First-principles data

Crystal & Symmetry & Functional & Result \\
\hline
CaI2·2H2O & C2/m & r2SCAN+rVV10 & 2p orbital population per O atom (occupied states) 5.1; occupied O 2p band center relative to the valence band maximum -4.86 eV; 1s orbital population per H atom (occupied states) 0.4; occupied H 1s band center relative to the valence band maximum -7.71 eV; 5p orbital population per I atom (occupied states) 5.7; occupied I 5p band center relative to the valence band maximum -0.88 eV \\
Mg3IrPd2In3 & P-62m & DFT (r2SCAN) & 5p orbital population per In atom (occupied states) 2.6; E_F-referenced center of mass of the occupied In 5p partial DOS -3.22 eV \\
Na2RuOsO6 & P2_1/c & DFT (r2SCAN) & 4d orbital population per Ru atom (occupied states) 5.7; occupied Ru 4d band center relative to the valence band maximum -4.68 eV; 5d orbital population per Os atom (occupied states) 5.2; occupied Os 5d band center relative to the valence band maximum -5.32 eV; 2p orbital population per O atom (occupied states) 4.9; occupied O 2p band center relative to the valence band maximum -4.31 eV \\
Mg6IrBi2 & P-62m & DFT (r2SCAN) & 5d orbital population per Ir atom (occupied states) 8.9; E_F-referenced center of mass of the occupied Ir 5d partial DOS -2.06 eV; 6s orbital population per Bi atom (occupied states) 1.9; E_F-referenced center of mass of the occupied Bi 6s partial DOS -11.08 eV; 6p orbital population per Bi atom (occupied states) 4.7; E_F-referenced center of mass of the occupied Bi 6p partial DOS -2.57 eV \\
BaMnV2O8 & P-3 & r2SCAN+U & 2p orbital population per O atom (occupied states) 4.9; occupied O 2p band center relative to the valence band maximum -1.94 eV \\
Ti3TaMo & C2/m & DFT (r2SCAN) & 3d orbital population per Ti atom (occupied states) 2.9; E_F-referenced center of mass of the occupied Ti 3d partial DOS -1.24 eV; 5d orbital population per Ta atom (occupied states) 4.1; E_F-referenced center of mass of the occupied Ta 5d partial DOS -1.74 eV; 4d orbital population per Mo atom (occupied states) 5.6; E_F-referenced center of mass of the occupied Mo 4d partial DOS -1.84 eV \\
La2IrCuSn4 & Amm2 & DFT (r2SCAN) & 3d orbital population per Cu atom (occupied states) 9.7; E_F-referenced center of mass of the occupied Cu 3d partial DOS -3.43 eV; 5s orbital population per Sn atom (occupied states) 1.4; E_F-referenced center of mass of the occupied Sn 5s partial DOS -7.78 eV; 5p orbital population per Sn atom (occupied states) 2.8; E_F-referenced center of mass of the occupied Sn 5p partial DOS -2.96 eV \\
La6Ge2PN & P2_1/c & r2SCAN+rVV10 & 5d orbital population per La atom (occupied states) 1.9; E_F-referenced center of mass of the occupied La 5d partial DOS -1.91 eV; 4f orbital population per La atom (occupied states) 0.2; E_F-referenced center of mass of the occupied La 4f partial DOS -1.65 eV; 4s orbital population per Ge atom (occupied states) 1.4; E_F-referenced center of mass of the occupied Ge 4s partial DOS -7.80 eV \\
NaEuPd2Sn4 & Amm2 & DFT (r2SCAN) & 5s orbital population per Sn atom (occupied states) 1.4; E_F-referenced center of mass of the occupied Sn 5s partial DOS -7.36 eV; 5p orbital population per Sn atom (occupied states) 2.6; E_F-referenced center of mass of the occupied Sn 5p partial DOS -2.91 eV \\
CuAu8Ga2 & C2/m & DFT (r2SCAN) & 3d orbital population per Cu atom (occupied states) 9.7; E_F-referenced center of mass of the occupied Cu 3d partial DOS -2.94 eV; 5d orbital population per Au atom (occupied states) 9.7; E_F-referenced center of mass of the occupied Au 5d partial DOS -4.39 eV; 4s orbital population per Ga atom (occupied states) 1.4; E_F-referenced center of mass of the occupied Ga 4s partial DOS -6.61 eV \\
MgOs3B4 & Cmcm & DFT (r2SCAN) & 5d orbital population per Os atom (occupied states) 6.9; E_F-referenced center of mass of the occupied Os 5d partial DOS -3.77 eV; 2p orbital population per B atom (occupied states) 2.5; E_F-referenced center of mass of the occupied B 2p partial DOS -5.02 eV \\
CaMg6MnO8 & P4/mmm & r2SCAN+U & 3d orbital population per Mn atom (occupied states) 5.2; occupied Mn 3d band center relative to the valence band maximum -2.78 eV; 2p orbital population per O atom (occupied states) 5.5; occupied O 2p band center relative to the valence band maximum -4.30 eV \\
Bi3O4At & P4/mmm & DFT (r2SCAN) & 6p orbital population per At atom (occupied states) 5.4; occupied At 6p band center relative to the valence band maximum -1.67 eV \\
Na2Ga2Te3 & C2/m & r2SCAN+rVV10 & 4s orbital population per Ga atom (occupied states) 1.1; occupied Ga 4s band center relative to the valence band maximum -6.56 eV; 4p orbital population per Ga atom (occupied states) 1.9; 5s orbital population per Te atom (occupied states) 1.7; occupied Te 5s band center relative to the valence band maximum -10.85 eV; 5p orbital population per Te atom (occupied states) 4.6 \\
RbK2Sn2Cl7 & Imm2 & r2SCAN+rVV10 & 5p orbital population per Sn atom (occupied states) 1.5; 3p orbital population per Cl atom (occupied states) 5.6; occupied Cl 3p band center relative to the valence band maximum -2.80 eV \\
Ca3Rh2Pt2Ge4 & Immm & DFT (r2SCAN) & 4d orbital population per Rh atom (occupied states) 8.5; E_F-referenced center of mass of the occupied Rh 4d partial DOS -2.85 eV; 5d orbital population per Pt atom (occupied states) 9.2; E_F-referenced center of mass of the occupied Pt 5d partial DOS -3.43 eV; 4s orbital population per Ge atom (occupied states) 1.5; E_F-referenced center of mass of the occupied Ge 4s partial DOS -9.08 eV \\
V2O3F & Amm2 & r2SCAN+U & 3d orbital population per V atom (occupied states) 3.0; occupied V 3d band center relative to the valence band maximum -3.08 eV; 2p orbital population per O atom (occupied states) 4.9; occupied O 2p band center relative to the valence band maximum -4.27 eV; 2p orbital population per F atom (occupied states) 5.6; occupied F 2p band center relative to the valence band maximum -6.12 eV \\
YNi2Sn & Fm-3m & DFT (r2SCAN) & 4d orbital population per Y atom (occupied states) 2.5; E_F-referenced center of mass of the occupied Y 4d partial DOS -2.77 eV; 3d orbital population per Ni atom (occupied states) 9.0; E_F-referenced center of mass of the occupied Ni 3d partial DOS -1.68 eV; 5s orbital population per Sn atom (occupied states) 1.3; E_F-referenced center of mass of the occupied Sn 5s partial DOS -8.31 eV \\
Sc3Zr13 & Amm2 & DFT (r2SCAN) & 3d orbital population per Sc atom (occupied states) 1.8; E_F-referenced center of mass of the occupied Sc 3d partial DOS -1.06 eV; 4d orbital population per Zr atom (occupied states) 3.1; E_F-referenced center of mass of the occupied Zr 4d partial DOS -1.37 eV \\
La2IrPt3Si4 & P-4m2 & DFT (r2SCAN) & 5d orbital population per La atom (occupied states) 2.3; E_F-referenced center of mass of the occupied La 5d partial DOS -3.06 eV; 4f orbital population per La atom (occupied states) 0.2; E_F-referenced center of mass of the occupied La 4f partial DOS -2.41 eV; 5d orbital population per Ir atom (occupied states) 8.0; E_F-referenced center of mass of the occupied Ir 5d partial DOS -3.41 eV \\
La4Mg3In & R-3m & DFT (r2SCAN) & 5d orbital population per La atom (occupied states) 2.6; E_F-referenced center of mass of the occupied La 5d partial DOS -1.19 eV; 4f orbital population per La atom (occupied states) 0.1; E_F-referenced center of mass of the occupied La 4f partial DOS -0.71 eV; 5s orbital population per In atom (occupied states) 1.2; E_F-referenced center of mass of the occupied In 5s partial DOS -5.34 eV \\
AgSb(PO4)2 & P-3 & DFT (r2SCAN) & 3p orbital population per P atom (occupied states) 1.1; occupied P 3p band center relative to the valence band maximum -6.00 eV; 2p orbital population per O atom (occupied states) 5.0; occupied O 2p band center relative to the valence band maximum -3.74 eV \\
Sr6SbP2I3 & C2/m & r2SCAN+rVV10 & 5p orbital population per I atom (occupied states) 5.7; occupied I 5p band center relative to the valence band maximum -3.76 eV \\
Y2Sc2Sn2C & I4/mmm & DFT (r2SCAN) & 4d orbital population per Y atom (occupied states) 1.9; E_F-referenced center of mass of the occupied Y 4d partial DOS -2.48 eV; 3d orbital population per Sc atom (occupied states) 1.8; E_F-referenced center of mass of the occupied Sc 3d partial DOS -2.43 eV; 5s orbital population per Sn atom (occupied states) 1.4; E_F-referenced center of mass of the occupied Sn 5s partial DOS -7.64 eV \\
I-Cu2MoS4 & - & r2SCAN+rVV10 & 3d orbital population per Cu atom (occupied states) 9.6; occupied Cu 3d band center relative to the valence band maximum -2.60 eV; 4d orbital population per Mo atom (occupied states) 5.1; 3p orbital population per S atom (occupied states) 4.5; occupied S 3p band center relative to the valence band maximum -3.27 eV \\
BaAc2H8 & Immm & DFT (r2SCAN) & 5p orbital population per Ba atom (occupied states) 6.0; occupied Ba 5p band center relative to the valence band maximum -11.97 eV; 6d orbital population per Ac atom (occupied states) 1.9; occupied Ac 6d band center relative to the valence band maximum -2.35 eV; 5f orbital population per Ac atom (occupied states) 0.4; occupied Ac 5f band center relative to the valence band maximum -1.54 eV \\
MoC4O4F6 & P-1 & r2SCAN+U+rVV10 & 2p orbital population per F atom (occupied states) 5.2; occupied F 2p band center relative to the valence band maximum -6.12 eV \\
CeSiI & P-3m1 & r2SCAN+rVV10 & 5d orbital population per Ce atom (occupied states) 2.2; 4f orbital population per Ce atom (occupied states) 1.2; E_F-referenced center of mass of the occupied Ce 4f partial DOS -0.40 eV; 3p orbital population per Si atom (occupied states) 2.7; 5p orbital population per I atom (occupied states) 5.2; E_F-referenced center of mass of the occupied I 5p partial DOS -3.68 eV \\
Sr2PtZn4Ge3 & P-4m2 & DFT (r2SCAN) & 5d orbital population per Pt atom (occupied states) 9.4; E_F-referenced center of mass of the occupied Pt 5d partial DOS -3.06 eV; 3d orbital population per Zn atom (occupied states) 10; E_F-referenced center of mass of the occupied Zn 3d partial DOS -7.64 eV; 4s orbital population per Ge atom (occupied states) 1.7; E_F-referenced center of mass of the occupied Ge 4s partial DOS -8.71 eV \\
K4InNp3Se8 & R-3m & r2SCAN+rVV10 & 5f orbital population per Np atom (occupied states) 4.2; E_F-referenced center of mass of the occupied Np 5f partial DOS -0.49 eV; 4p orbital population per Se atom (occupied states) 4.8; E_F-referenced center of mass of the occupied Se 4p partial DOS -2.64 eV \\
Sr(PF6)2 & P-4m2 & r2SCAN+rVV10 & 3p orbital population per P atom (occupied states) 0.8; occupied P 3p band center relative to the valence band maximum -5.26 eV; 2p orbital population per F atom (occupied states) 5.5; occupied F 2p band center relative to the valence band maximum -2.22 eV \\
K3Ag2SnCl9 & P-3m1 & r2SCAN+rVV10 & 5p orbital population per Sn atom (occupied states) 1.8; 3p orbital population per Cl atom (occupied states) 5.6; E_F-referenced center of mass of the occupied Cl 3p partial DOS -3.24 eV \\